formula & space group & functional & result \\
\hline
Zr$_{4}$Nb$_{5}$WAl$_{2}$ & Amm2, No. 38 & linear response in PBEsol & electron-phonon mass enhancement parameter λ 1.29 \\
KBaCl$_{3}$ & P3m1, No. 156 & HSE06 hybrid DFT & computed minimum direct band gap 6.66 eV; crystal density 2.95 g/cm^3; energy relative to the most stable decomposition products 56 meV per atom \\
AgAlGe & Ima2 & r2SCAN meta-GGA & formation energy 0.25 eV per atom \\
rubidium lutetium double phosphate (Rb$_{3}$Lu(PO$_{4}$)$_{2}$) & P$\bar{3}$, No. 147 & HSE06, on the structure from r2SCAN, of the electrons alone, at long wavelengths & refractive index from the HSE06 hybrid functional 1.613; optical birefringence from the HSE06 hybrid functional 0.035 \\